DFT results

r²SCAN run on alpha-AlF3 [R-3c, No. 167], substitutional Ru on the Al site finished: shortest Ru–F bond length, q = -1 = 2.05 Å, Ru displacement from the ideal lattice site, charge state -1 = 0.00 Å
r²SCAN run on polar orthorhombic (Pca21) ZrO2 with Ca on 3.12% of the cation sites and Ta on 6.25% of the cation sites, stress-free, one quasi-random Zr29Ta2CaO64 cell, uniform polarization reversal through the tetragonal structure (remark: not checked against measurements) finished: energy barrier for polarization reversal = 39.6 meV per formula unit, ΔE between final and initial polarization states, E_final − E_initial, with dopants kept on their original sites = -3.3 meV per formula unit, Ps along c (ΔP/2) = 51.6 μC/cm2
r2SCAN+rVV10 run on SiO2 (amorphous), reaction Si-O + H2S → Si-SH + H-O of one molecule with one Si-O bond, pre-reaction complex at a representative 1.62 Å Si–O bond, attacked Si coordinated by 4 O, leaving O by 2 Si at 128° to that bond (remark: a learned potential made the glass) finished: partial charge of the attacked silicon from Bader analysis = 3.27 e, Bader charge q(O) of the leaving atom = -1.63 e, QTAIM charge of the molecule's S atom = 0.08 e, QTAIM charge of the transferred H atom = -0.02 e
r2SCAN+rVV10 run on cerium-doped tetragonal-phase Hf0.5Zr0.5O2 (P42/nmc), doping level 6.25% of cation sites, on a (111) polar-phase template at +3% epitaxial strain, in its own energetically favored orientation, one Hf15Zr15Ce2O64 quasirandom configuration (remark: this method missed its lab check; the tetragonal cell is distorted, and is tetragonal only on average) finished: energy relative to the polar orthorhombic Pca2_1 film = -0.6 meV per formula unit
RPBE//rev-vdW-DF2 run on HCl adsorbed on Al-terminated RuAl(100) (remark: the same calculation in rev-vdW-DF2 missed its lab check on binding energies) finished: harmonic Gibbs free energy of adsorption at 10 Pa and 200 °C = 0.91 eV, harmonic Gibbs free energy of adsorption at 10 Pa and 300 °C = 1.11 eV, harmonic Gibbs free energy of adsorption at 10 Pa and 400 °C = 1.31 eV
ωB97M-V/SMD//B3LYP-D4 run on aqueous cleavage of the Si-O bond of SiF2-O in the ring SiF2O(SiH2O)3 (a cluster model of SiO2) by HF2⁻, 3 extra explicit H2O, [etchant] = 1 M, associative pathway (remark: this method missed its lab check) finished: Gibbs free energy of association of the separated reactants into the reactant complex at 25 °C = 13.5 kJ mol⁻¹, G_rel of the 1st TS (forming Si–F bond, 25 °C, zero at separated reactants) = 21.6 kJ mol⁻¹, free-energy difference at 25 °C (first intermediate, an adduct, minus separated reactants) = -9.6 kJ mol⁻¹, Gibbs free energy of TS2 (Si–F bond formation and 2 H transfers) relative to the separated reactants at 25 °C = 14.5 kJ mol⁻¹, Gibbs energy ΔG of the 2nd intermediate (addition complex) relative to the infinitely separated reactants at 25 °C = -7.8 kJ mol⁻¹, Gibbs free energy change for forming the third intermediate (adduct) from the isolated reactants at 25 °C = -14.6 kJ mol⁻¹
B2GP-PLYP-D3(BJ)//ωB97X-D3(BJ) run on the gas-phase dissociative electron attachment e⁻ + Cl2O → ClO⁻ + Cl (remark: not checked against measurements) finished: reaction threshold energy from thermochemistry at 0 K = -0.88 eV
harmonic transition-state theory on rev-vdW-DF2 run on Ru(C2H5)F4(a) → Ru(C2H4)F4(a) + H(a) on the Ru(0001) facet (remark: this method missed its lab check on barriers) finished: log10(kf/s⁻¹) at 200 °C = 6.2, log10(kf/s⁻¹) at 300 °C = 7.3, log10(kf/s⁻¹) at 400 °C = 8.1, log10 of the reverse rate constant in s⁻¹ at 300 °C, per site at unit coverages = 4.5
r2SCAN-D4 on a saddle from the learned potential OrbMol-v2 run on homogeneous gas reaction MoO2I2 + NH3 → Mo(NH2O)(OH)I2 (addition route) (remark: not checked against measurements; DFT didn't confirm this saddle) finished: electronic energy of the singlet transition state relative to the separated reactants = 341.7 kJ mol⁻¹
r2SCAN+rVV10 run on hydroxylated α-Al2O3 (0001) facet with bridge-bonded OH at a surface concentration of 15.3/nm², C atom (in C2H5Al; bonded to 2 H, C and Al) of the adsorbed product of the step O-H* + O-AlEt2* → (O)2AlEt* + C2H6 (earlier: AlEt3 monomer binds at O-H and loses Et as C2H6), adsorbed at a surface density of 0.73 × 10¹⁴ per cm² (remark: the product may have lower forms) finished: r(C-H) = 1.10 Å, d(C–C) = 1.54 Å, r(C-Al) = 1.95 Å, height relative to the topmost heavy atom of the surface before adsorption = 3.0 Å
LAK on r2SCAN geometries run on amorphous InGaO_x (In/Ga = 1/2), In atom (neighbours O at 2.07, 2.09, 2.11, 2.18 and 2.25 Å; nearest metal Ga at 3.08 Å; 4.05 Å from the defect) at an O vacancy (charge +1; the missing O was bonded to 1 In and 3 Ga; nearest metals In at 2.0 Å, Ga at 2.1 Å, Ga at 2.2 Å, Ga at 2.4 Å and Ga at 3.1 Å) (remark: a learned potential made the glass; this form is never the stable one in HSE06) finished: integrated s spin density within the atom's PAW sphere = 0.002 electrons, p spin population ρp inside the atom's PAW sphere = 0.000 electrons, local d spin magnetization in the PAW sphere = 0.000 electrons
rev-vdW-DF2 run on single W atom on freestanding 1H-phase TaS2 monolayer with two S vacancies on opposite faces at nearest sites (remark: the same calculation in r2SCAN+rVV10 missed its lab check) finished: −ΔE_ads at the most stable site, relative to the free atom = 7.04 eV, ETS − E_free atom for penetration through the sheet = -4.74 eV, energy relative to bulk W at its deepest site = 1.69 eV, energy at the through-sheet saddle point with respect to bulk tungsten = 4.00 eV, ΔE_min (ref. adatom on pristine sheet) = -0.78 eV, ΔETS for passing through the sheet (ref. adatom on pristine sheet) = 1.53 eV
HSE06 on r2SCAN geometries run on a-InGaZnO4, O atom (bonded to 3 In, 1 Ga and 1 Zn; 3.86 Å from the defect) at an O vacancy (charge 0; the missing O was bonded to 1 In, 1 Ga and 2 Zn; nearest metals Zn at 1.5 Å, Ga at 2.0 Å, Zn at 2.3 Å, In at 2.9 Å and Ga at 3.3 Å) (remark: such values missed their lab check; a learned potential made the glass) finished: C_Q (e²qQ/h) of ¹⁷O = 1.86 MHz
rev-vdW-DF2 run on MoCl3 [C2/c, No. 15] (remark: open d shells are described poorly without a U) finished: energy difference E(C2/m) − E(this phase) = 0.001 eV atom⁻¹
PBEsol + Boltzmann transport with a constant mean free path run on CaGa2Al2 [I4/mmm], r2SCAN structure (remark: the same calculation in r2SCAN missed its lab check; the mean Hall coefficient's sign depends on the scattering that is assumed; so anisotropic that a polycrystal's value can lie far from the mean) finished: weak-field ordinary Hall coefficient at 295 K with the magnetic field along the a axis = 1.51 ×10⁻¹⁰ m³/C, normal Hall coefficient at 295 K in a weak magnetic field parallel to c (negative for n-type conduction) = -1.81 ×10⁻¹⁰ m³/C, 295 K ordinary Hall coeff. (low field, avg. over directions, − for electrons, + for holes) = 0.401 ×10⁻¹⁰ m³/C
transition-state theory on r2SCAN+rVV10 run on H-covered Si0.5Ge0.5(100) surface (2×1, 1 H on each dimer atom), etch step (*GeH)(*Si)2SiH + HCl(g) → (*GeH)(*Si)SiHCl + *SiH (HCl breaking the Si-Si back bond), reacting Si initially bonded to H (1.49 Å), Si (2.35 Å), Si (2.36 Å) and Ge (2.46 Å), breaking the 2.36 Å bond, cell area 1.22 nm² (remark: this method missed its lab check on barriers; a lower path may exist; one random arrangement of the alloy) finished: log10 of the elementary-step rate per free surface site in s⁻¹ from the gas at p = 1 Torr and T = 25 °C = -16.5, log10 of the elementary-step rate per free surface site in s⁻¹ from the gas at p = 1 Torr and T = 250 °C = -8.0, log10 of the elementary-step rate per free surface site in s⁻¹ from the gas at p = 1 Torr and T = 600 °C = -3.4, log10 of the forward rate constant (s⁻¹) at 25 °C, starting from the adsorbed reactant = -10.0, log10 of the forward rate constant (s⁻¹) at 250 °C, starting from the adsorbed reactant = -0.6